Formula; Symmetry; Method; net magnetic moment μ [Bohr magnetons per atom]
FeLaPtSn2; I-4m2; DFT (PBE); 0.52